* K₃Ag₂AuCl₆ (C2/m, no. 12): PBEsol+D3(BJ) (remark: doubtful: it includes the strain energy of another functional's geometry) ΔE_mix vs. C2/m KAuCl₂ and C2/m KAgCl₂ -1.547 meV per atom